Simulation summary

3C-SiC (space group F-43m) doped with 3.0×10²¹ cm⁻³ Sb occupying 6.25% of the C sites, periodically doped with neutral impurities, r2SCAN cell parameters from before doping, excluding SOC
functional: r2SCAN
remark: not checked against measurements; the Fermi level is uncertain
Fermi level relative to the conduction band minimum: 0.687 eV